Crystal, Space group, Case, Theory, Remark, n_H(295 K) from the magnitude of the mean Hall coefficient [×10²² cm⁻³], Hall mobility at 295 K divided by the mean free path in nm [cm²/(V s)]
Li2AgSn2, I41/amd, r2SCAN structure, r2SCAN + Boltzmann transport with a constant mean free path, this method missed its lab check, 0.856, 3.30
Ti2Ni2In, P42/mnm, r2SCAN structure, r2SCAN + Boltzmann transport with a constant mean free path, this method missed its lab check; so anisotropic that a polycrystal's value can lie far from the mean, 1.19, 3.26
Mg2Ir5BeB2, #127, r2SCAN structure, r2SCAN+SOC + Boltzmann transport with a constant mean free path, the same calculation in r2SCAN missed its lab check; may not be converged; so anisotropic that a polycrystal's value can lie far from the mean, 2.28, 1.96
CsCl-type YTl, Pm-3m, r2SCAN structure, r2SCAN+SOC + Boltzmann transport with a constant mean free path, the same calculation in r2SCAN missed its lab check, 2.99, 1.03
Rh7B3, #186, r2SCAN structure, PBEsol + Boltzmann transport with a constant mean free path, the same calculation in r2SCAN missed its lab check, 9.33, 0.472
LiCu2Sn, P63/mmc, r2SCAN structure, LAK + Boltzmann transport with a constant mean free path, the same calculation in r2SCAN missed its lab check, 2.50, 1.86
Heusler Cu2TiIn, #225, r2SCAN structure, r2SCAN+SOC + Boltzmann transport with a constant mean free path, the same calculation in r2SCAN missed its lab check, 2.78, 1.82
Li3Ga2, #166, r2SCAN structure, HSE06 + Boltzmann transport with a constant mean free path, the same calculation in r2SCAN missed its lab check, 1.94, 2.07
RhSn2, I4/mcm, r2SCAN structure, r2SCAN+SOC + Boltzmann transport with a constant mean free path, the same calculation in r2SCAN missed its lab check, 3.84, 1.04
yttrium nickel borocarbide, #139, r2SCAN structure, LAK + Boltzmann transport with a constant mean free path, the same calculation in r2SCAN missed its lab check, 2.40, 2.62
hexagonal YPdAl, #189, r2SCAN structure, r2SCAN+SOC + Boltzmann transport with a constant mean free path, the same calculation in r2SCAN missed its lab check; may not be converged; so anisotropic that a polycrystal's value can lie far from the mean, 9.80, 0.479
Heusler LiAg2In, -, r2SCAN structure, r2SCAN+SOC + Boltzmann transport with a constant mean free path, the same calculation in r2SCAN missed its lab check, 9.63, 0.679